Computed values

Within DFT (PBEsol), B19 IrW (100) (space group Pmma) (6.7 Å film) is found to have a work function of 5.20 eV.
Ge2MoSi2W (100) (space group C2/m) (16.2 Å film) was studied in DFT (PBE), where its work function equals 4.47 eV.
CoCuNi (11-20) (space group P3m1) (4.9 Å film) was studied in DFT (PBEsol), where its work function equals 4.52 eV.
FeB-type SiTi (001) (5.0 Å film) was studied in DFT (PBEsol), where its work function equals 4.35 eV.
Within DFT (r2SCAN), PY (001) (space group Fm-3m) (16.8 Å film) is found to have a work function of 4.04 eV.
IrLaSi3 (100) (space group I4mm) (8.6 Å film) was studied in PBEsol+SOC, where its work function equals 4.05 eV.
AlCoCu (110) (space group F-43m) (5.8 Å film) was studied in DFT (LDA), where its work function equals 4.89 eV.
Within revPBE, a 2D sheet of S2Te6Ti3W (remark: doubtful) is found to have a work function of 4.77 eV.
Within DFT (PBE), ReSi4V (100) (space group C2/m) (11.5 Å film) is found to have a work function of 4.37 eV.
A 2D sheet of NbS2Te2W (space group Cm) (2 layers) was studied in r²SCAN+rVV10 (remark: doubtful), where its work function equals 4.95 eV.
Within DFT (PBEsol), the (100) surface of Co2NiCu (space group I4/mmm) (6.9 Å film) is found to have a work function of 4.80 eV.
cubic H2La (110) (9.9 Å film) was studied in DFT (PBEsol), where its work function equals 1.86 eV.
Within DFT (PBEsol), N2NbTi (001) (space group I4_1/amd) (10.7 Å film) is found to have a work function of 3.16 eV.
Fe3Sn (0001) (space group P6_3/mmc) (6.4 Å film) was studied in DFT (r2SCAN), where its work function equals 4.56 eV.
A (0001) film of Cu3Sn (about 9 Å thick, with Ga for the outermost Sn) was studied in PW91, where its work function equals 4.67 eV.
Within DFT (PBE), the (10-10) surface plane of niccolite (AsNi) (12.7 Å film) is found to have a work function of 4.86 eV.